Compound	Case	Functional	Remark	a-axis high-frequency permittivity ε_∞	ε_∞ (E ∥ b)	ε^∞_cc
anatase TiO₂ co-doped with 2 V on Ti and 2 N on O sites per 8 formula units	lowest-energy configuration found, zero stress, space group P21, axes of the ideal anatase cell with a ≤ b	PBEsol on r2SCAN+rVV10 geometries	this method missed its lab check	7.42	7.42	6.87
(101)-oriented TiO₂/GeO₂ superlattice in the rutile structure	2 + 1 cation layers per period, relaxed at zero stress, P21/c, referred to the ideal rutile unit cell axes	PBEsol on r2SCAN+rVV10 geometries	this method missed its lab check	5.96	6.13	7.04
rutile TiO2 with 1 Mg for Ti and 1 O vacancy in 8 formula units	lowest arrangement found, (110) film at 0% biaxial strain, space group Cm, the ideal rutile cell's axes a ≤ b	GGA-PBEsol	the same calculation in PBEsol on the r2SCAN+rVV10 structure missed its lab check; for one orientation of the dopants	6.00	6.00	6.83
perovskite CaTiO₃ with 2 substitutional Al_Ti and 1 V_O in 8 formula units	lowest-energy configuration found, zero stress, space group P1, pseudocubic axes with a ≤ b ≤ c	DFT-LDA	the same calculation in PBEsol on the r2SCAN+rVV10 structure missed its lab check	5.48	5.52	5.63